- Ba2PVO6 (P4/mmm, no. 123): PBE formation energy from the elements -2.26 eV per atom
- MoReO6 (P4/nmm, no. 129): PBE (remark: doubtful: it includes the strain energy of another functional's geometry) formation energy from the elements -1.83 eV per atom
- TiZrPbSrO6 (I-4, no. 82): PBE formation energy from the elements -2.78 eV per atom
- IrCo2 (P-3m1): LDA (remark: doubtful: it includes the strain energy of another functional's geometry) formation energy from the elements 0.11 eV per atom
- epsilon-Ni3N: PBEsol formation energy from the elements -0.07 eV per atom
- SnCuAg2 (P21/m, no. 11): r2SCAN+D3(BJ) (remark: doubtful: it includes the strain energy of another functional's geometry) formation energy from the elements 0.05 eV per atom
- SnTiSe4 (Cmmm, no. 65): r²SCAN formation energy from the elements -0.67 eV per atom
- VCaBaO4 (I4mm, no. 107): PBEsol formation energy from the elements -2.82 eV per atom
- Pb2SnCdLi2 (R3m, no. 160): LDA (remark: doubtful: it includes the strain energy of another functional's geometry) formation energy from the elements -0.18 eV per atom
- PtIrRuW (Pmm2, no. 25): r²SCAN formation energy from the elements -0.19 eV per atom
- PbGeSi2O8 (P3m1, no. 156): r²SCAN formation energy from the elements -1.97 eV per atom
- Pt2Mn3Cr3 (P-6m2, no. 187): r²SCAN (remark: doubtful: it includes the strain energy of another functional's geometry) formation energy from the elements 0.17 eV per atom
- HfGe2SiO8 (Pm, no. 6): MACE-MPA-0 (machine-learned potential) formation energy from the elements -2.44 eV per atom
- Ti2SnPb3O9 (P4/mmm, no. 123): LAK (remark: doubtful: it includes the strain energy of another functional's geometry) formation energy from the elements -2.34 eV per atom
- MnCoPd3Pt3 (P-4m2): SevenNet-l3i5 (machine-learned potential) formation energy from the elements -0.17 eV per atom
- InOsBa2O6 (Fm-3m, no. 225): LDA (remark: not the ground state; doubtful: it includes the strain energy of another functional's geometry) formation energy from the elements -2.27 eV per atom